HSE06 hybrid DFT gives an interstitial cobalt atom in monoclinic HfO2 (charge +1, spin 1, about Ci symmetry, nucleus: Hf with 7 O at 2.03 to 2.27 Å, 4.7 Å from the atom with the most spin, mean of 2 alike) (remark: hardly checked against measurements for such a metal; the isotropic part lacks core polarization) a ¹⁷⁷Hf isotropic hyperfine parameter a_iso of 1.23 MHz and a ¹⁷⁷Hf anisotropic hyperfine parameter b (A∥ = a + 2b) of 0.16 MHz.